DFT results

When trigonal BaLaCu$_{2}$Si$_{2}$ (space group P$\bar{3}$m1) is calculated with r²SCAN, the ρλ along the worst axis is 260 ×10⁻¹⁶ Ω m².